DFT results

[r2SCAN] O6 Y1 Zn2 (space group P-31m, No. 162) (remark: doubtful: the cells may be in different spin or electronic states, so their differences needn't come from the stated change): density of states within about 0.2 eV of the Fermi energy = 1.302 states/eV per atom
[PBEsol] C2 Ge2 Si3 Ta1 (space group P-4m2, No. 115): density of states within about 0.2 eV of the Fermi energy = 0.315 states/eV per atom
[PBEsol] Br2 Co1 Cr1 S2, sheet, -1% uniaxial strain along a shortest lattice vector: electron affinity χ = 5.5 eV
[r2SCAN+rVV10] cubic double perovskite strontium zinc tungstate: formation energy = -2.8 eV per atom